DFT results

a-InGaZnO4 obtained at a quenching rate of 270 K ps⁻¹, Ga atom (bonded to 4 O; 2.32 Å from the defect) at interstitial H (charge +1; as a hydroxyl; nearest metals Ga at 2.3 Å, Zn at 2.5 Å, Zn at 2.6 Å, Ga at 2.6 Å and Zn at 2.8 Å) / HSE06 on r²SCAN geometries (remark: such values missed their lab check; a learned potential made the glass; includes a lasting rearrangement of the glass) / ⁷¹Ga QCC (C_Q): 13.0 MHz